Simulation summary

- rock-salt tin(II) selenide in Fm-3m, Co atom occupying a Sn lattice site, substituted fraction x = 1/16: PBE0-1/3 total spin magnetic moment of the cell 3 Bohr magnetons, largest on-site spin moment 2.631 Bohr magnetons
- tetragonal RuMn7N8 in P4/mmm, dopants far apart: HSEsol (remark: not the ground state) total spin magnetic moment of the cell 54 Bohr magnetons, largest on-site spin moment 3.771 Bohr magnetons